First-principles data

aqueous cleavage of the Zn-O bond of Zn(OH)(H2O)2-OSn(OH)3 (a cluster model of an oxide of In, Ga, Zn or Sn, such as IGZO or ITO) by water, hydrolysis pathway, in pure water, 3 extra water molecules treated explicitly; ωB97M-V/C-PCM//B3LYP-D4 (remark: this method missed its lab check; the metal has fewer neighbors than in many solids, so may react far more easily than its film; the metal may hold too few waters; ωB97M-V's barriers on metals are below measured ones; forms with a further bridge, which can be much lower, were left out); ΔG‡ at 25 °C (maximum rise in G from the reactants or any prior minimum) 25.5 kJ mol⁻¹; decadic logarithm of the Eyring–Polanyi rate per bond in s⁻¹ at 25 °C in neat water 8.3
4H-silicon carbide, H(i)–C(Si) complex, 4H polytype, charge -1, Cs symmetry, local vibrational mode: the 3rd highest of 3, a bend or wag of H across its bond to C; RPBE at r2SCAN's lattice; harmonic vibrational wavenumber 1306 cm^-1
Fe in place of Ti paired with a vacancy of O at the head-to-tail 90° domain wall on (101) in tetragonal PbTiO3, charge +1, defect at (0.5, 0.5, 0.5) and (0.5, 0.5, 0) of the non-polar parent's cell, one defect per 89 Å² of wall; r2SCAN on r2SCAN+rVV10 geometries (remark: not checked against measurements; a lower bound); domain-wall motion barrier without the defect, for the same wall area 0.047 eV
free-standing (001) slab of polar orthorhombic (Pca21) Hf0.5Zr0.5O2 with 6 cation layers, polar axis c, Hf and Zr in alternate planes, with 2 × (O added as a peroxide) on each face per 26 Å² cell, faces named by its polarization as cut; r2SCAN+rVV10 (remark: not checked against measurements; the film left that phase as it relaxed, and what it became depends on the search; the k-mesh can miss a band edge); ionisation energy of the positively polarised face 6.55 eV; ionisation energy at the polarisation's negative face 7.61 eV; P+ surface electron affinity 3.25 eV; Eea (negatively polarised face) 4.31 eV; theoretical Eg (counting any surface states) 3.3 eV
isolated neutral Cl–Sb atom pair, lowest-lying electronic state obtained; scalar-relativistic r2SCAN; highest occupied molecular orbital (HOMO) energy at r = 0.25 Å -3.18 eV; highest occupied molecular orbital (HOMO) energy at r = 0.3 Å -2.98 eV; highest occupied molecular orbital (HOMO) energy at r = 0.35 Å -2.28 eV; highest occupied molecular orbital (HOMO) energy at r = 0.4 Å -1.02 eV; highest occupied molecular orbital (HOMO) energy at r = 0.45 Å -2.10 eV; highest occupied molecular orbital (HOMO) energy at r = 0.5 Å -3.16 eV
Hf0.5Zr0.5O2 (orthorhombic, (100) orientation) on Al2O3 (amorphous), mean line of the regular Al atoms inside the amorphous Al2O3 in a stack; r2SCAN ΔSCF on HSE06 geometries (remark: one small model of the interface; the alloy is an ordered stand-in); core-level Al 2p binding energy (from the valence band maximum of orthorhombic Hf0.5Zr0.5O2, calibrated to one measured line) 72.26 eV
β-silicon nitride, N(Si) defect, charge -3, C1 symmetry, local vibrational mode: the only one found about its light atoms, in a phonon gap; r²SCAN (remark: its lab check passed, but had no case like this; further local modes may be missing; may lie within the host's longitudinal optical band); harmonic vibrational wavenumber 776 cm^-1; harmonic frequency ω with nitrogen-15 substituted for the defect's nitrogen-14 atom 770 cm^-1
CCHCCHCO/Rh(111) adsorption system; rev-vdW-DF2; net atoms-in-molecules (AIM) charge of the adsorbate -0.89 e; ΔΦ_ads at an area of 1.01 nm² per adsorbate -0.32 eV; largest harmonic frequency of the adsorbed species 3007 cm^-1
IGZO [P2/m], N(O) defect, Ga and Zn ordered in rows, charge 0, spin 1/2, on the O site with 2 Ga and 2 Zn at a mean 2.03 Å, about Cs symmetry, nucleus: O with 1 Ga at 1.95 Å and 3 In at 2.20 to 2.22 Å, 2.83 Å from the atom with the most spin, mean of 2 alike; PBEsol on HSE06 geometries; ¹⁷O isotropic hyperfine coupling constant -4.14 MHz; axial component of the ¹⁷O hyperfine tensor, (A∥ − A_iso)/2 -4.87 MHz; ¹⁷O CQ -1.36 MHz; spin density integrated over the atom's Voronoi cell 0.028 electrons
Sb_Al defect 2.2 Å beneath the Al/Rh-terminated (110) surface of RhAl; BEEF-vdW on rescaled rev-vdW-DF2 geometries (remark: the same calculation in rev-vdW-DF2 missed its lab check on pure metals); ΔE for host + SbH3(g) → host with Sb in place of one Al + 3/2 H2(g) + Al(s) 0.93 eV; segregation energy relative to the equivalent site 4.3 Å below the surface (negative if this site is favored) -0.49 eV
the gas-phase dissociative ionization e⁻ + AlF2 → AlF⁺ + F + 2 e⁻; ωB97M-V//ωB97X-D3(BJ) (remark: not checked against measurements); thermochemical threshold Eth(0 K) 14.06 eV
gas-phase dissociative ionization e⁻ + TiF3(NMe2) → TiF3⁺ + NMe2 + 2 e⁻; PBE0-D3(BJ)//ωB97X-D3(BJ) (remark: not checked against measurements); thermochemical threshold Eth(0 K) 12.44 eV